First-principles data

Within PET-MAD-S 1.6 (machine-learned potential), the hafnium gallium antimonide Hf₆GaSb₂ (P6̄2m) is found to have a bulk elastic modulus of 115 GPa.

Rh₃GeBi₂ (Cmc2₁) was studied in r²SCAN+D3(BJ), where its ΔEf equals -0.3 eV per atom.

Within HSE06, the (001) surface of Ti₂NbPd₈ intermetallic (C2/m) (thickness t = 12.0 Å) is found to have a WF of 4.0 eV.

Within r²SCAN+SOC, the (100) surface of Hf₂In₅ intermetallic (P4/mbm) (thickness t = 10.2 Å) is found to have a near-Fermi-level density of states (DOS, window half-width ≈ 0.2 eV) of 0.655 states/eV per atom.

Hf8Zn11GaAl12 (Fmmm) was studied in PBEsol (remark: doubtful: the average over energy may be far from the value at the Fermi level itself, and can even change the other way), where its near-Fermi-level density of states (DOS, window half-width ≈ 0.4 eV) equals 0.278 states/eV per atom.

Cd substituting for Ga in a sheet of HgGaTeI (1 in 9) was studied in SCAN+rVV10, where its calculated maximum gap around the Fermi energy equals 0.972 eV and its calculated E_LUMO − E_HOMO equals 0.231 eV.

Within r2SCAN, the neutral H interstitial (Hᵢ) in tantalum vanadium silicide TaVSi (P6̄2m) (pure-element reservoirs, 27-atom supercell) is found to have a defect formation enthalpy ΔHf of 0.3 eV.

Rh substituting for Ti (site 1 of 2) in γ-Ti3O5 (C2/c) (1 in 12) was studied in HSE06 (remark: doubtful: the cell isn't fully relaxed), where its near-Fermi-level density of states (DOS, window half-width ≈ 0.4 eV) equals 0.170 states/eV per atom.

Within r2SCAN, the silver gold gallium fluoride Ag₂AuGaF₆ (C2/m) is found to have an a-axis length of 6.994 Å, a unit-cell parameter b of 8.447 Å and a c lattice constant of 5.068 Å.

A sheet of NbSn2S4Se2 (C2/m) (3 layers) was studied in HSE06+D3(BJ) (remark: doubtful), where its WF equals 5.6 eV.

the Y₃Sb₂S (101̄0) surface (P3̄m1) (thickness t = 3.6 Å) was studied in HSE03, where its calculated E_gap equals 0.0 eV.

Within HISS+SOC, an isolated sheet of PoSbBr (P3m1) (1 ML) is found to have a calculated smallest direct gap of 1.224 eV.